With DFT-HSE06, we obtain for a Hf dopant on a Ti site (HfTi) (site 1 of 8) in Ti2Ta (P21/m, #11) (1 of 32 replaced) (remark: doubtful: the cell isn't fully relaxed) a D(E) averaged from about 0.4 eV below to about 0.4 eV above E_F of 0.787 states/eV per atom. Calculations on YCuSi(11-20) (P-6m2, #187) (film thickness 12.2 Å) with DFT-HSE06 yield a workfunction of 4.0 eV. Calculations on Al2Ge2O7 (Fd-3m, #227) with TPSS (remark: doubtful: it includes the strain energy of another functional's geometry) yield a ΔE_f of -2.0 eV atom⁻¹. With AM05, we obtain for MgCdZn3Te5 (R3m) (remark: doubtful: it includes the strain energy of another functional's geometry) a ΔE_f of -0.4 eV atom⁻¹. With DFT-PBEsol, we obtain for a S dopant on a N site (SN) (5-fold site) in BaCaCoN2 (C2/m, #12) (8.33% S doping) a D(E) averaged from about 0.4 eV below to about 0.4 eV above E_F of 0.563 states/eV per atom, a spin polarization near E_F of -34.58 %, a total spin magnetic moment of the cell of 5.607 μB and a maximum spin magnetic moment on a single atom of 0.767 μB. With r²SCAN+SOC, we obtain for La2AgCu (P4/mmm) a D(E) averaged from about 0.2 eV below to about 0.2 eV above E_F of 0.906 states/eV per atom and a mean Fermi velocity ⟨v_F⟩ of 4.153 10⁵ m/s. With DFT-HSE06, we obtain for TiTaMo3(100) (Fmm2, #42) (film thickness 9.5 Å) a workfunction of 3.7 eV. With DFT-HSE06, we obtain for BaAgBi (P4/nmm, #129) a calculated E_gap (HOMO-LUMO) of 0.000 eV. With DFT (LDA), we obtain for a Pd dopant on a Ta site (PdTa) (site 2 of 2) in 6R-TaSe2 (R3m, #160) (1 of 8 replaced) a D(E) averaged from about 0.4 eV below to about 0.4 eV above E_F of 0.376 states/eV per atom. Calculations on Cu substituting for Ni (next to 4 Mn, 4 Ni and 4 Pt) in Mn2FePt3Ni6 (P4/mmm) (1 in 24) with DFT-PBEsol yield a D(E) averaged from about 0.4 eV below to about 0.4 eV above E_F of 0.903 states/eV per atom, a spin polarization near E_F of -6.22 %, a total spin magnetic moment of the cell of 57.47 μB and a maximum spin magnetic moment on a single atom of 3.396 μB. With DFT-HSE06, we obtain for Mo2V2Se7Te (Cm, #8) a maximum spin magnetic moment on a single atom of 1.439 μB. Calculations on Ta6GeSe11 (P-62m, #189) (two solute atoms near each other) with MACE-MPA-0 (machine-learned potential) (remark: doubtful: it includes the strain energy of another functional's geometry) yield a pairwise interaction energy ΔE_int (positive = repulsive) of -1.128 eV. Calculations on the neutral Sn self-interstitial (Sn_i) in Ag4GaSn (C2/m, #12) (24-site supercell) with DFT-HSE06 yield a D(E) averaged from about 0.4 eV below to about 0.4 eV above E_F of 0.240 states/eV per atom. Calculations on Ru2PtNiAl4(110) (P4mm, #99) (film thickness 8.5 Å) with DFT-HSE06 (remark: doubtful) yield a D(E) averaged from about 0.2 eV below to about 0.2 eV above E_F of 0.234 states/eV per atom. Calculations on a sheet of WTe2 (P-6m2) (1 layer) with r²SCAN+rVV10 yield a CBM depth below vacuum of 3.7 eV. Calculations on a Hf dopant on a Ti site (HfTi) (site 2 of 2) in Th2S3-type Ti2O3 (12.5% Hf doping) with r²SCAN50+SOC (remark: doubtful) yield a calculated largest spacing between adjacent energy levels near the Fermi level of 3.117 eV and a calculated E_gap (HOMO-LUMO) of 3.117 eV. In the lab, undoped Ti2O3 (corundum) shows a band gap of 0.1 eV (approximate, low-temperature semiconducting phase). Calculations on Pb2CN2Br2 (C2/m) with DFT-r2SCAN yield an electron band mass of 0.56 m0. With HSEsol, we obtain for a Se dopant on a P site (SeP) in LaTiPO (P4/nmm, #129) (1 of 8 replaced) a D(E) averaged from about 0.4 eV below to about 0.4 eV above E_F of 0.298 states/eV per atom. Calculations on the (010) surface of WMo (Amm2) (8.9 Å film) with LDA (VWN) (remark: doubtful: it includes the strain energy of another functional's geometry) yield a surface energy of 3.5 J/m2. With DFT-PBEsol, we obtain for a neutral Si vacancy (VSi) (site 11 of 15) in SnSi15 (Cm, #8) (48-site supercell) (remark: doubtful) a total spin magnetic moment of the cell of 0.005 μB. Calculations on a Rh dopant on a Ga site (RhGa) in Ga2Te5 (I4/m, #87) (1 of 8 replaced) with DFT-r2SCAN yield a substitution energy of 1.4 eV. Calculations on an atomically thin sheet of TiSn2S6 with DFT (LDA) yield an IP of 6.9 eV. Calculations on Ti2Ta2C3 (C2/m, #12) with rMS-RPBEl yield a D(E) averaged from about 0.2 eV below to about 0.2 eV above E_F of 0.307 states/eV per atom. Calculations on Si substituting for P in Cu3PSe4 (I-42m) (1 in 4) with PET-MAD-S 1.6+D3(BJ) (machine-learned potential) yield a substitution energy of -1.4 eV.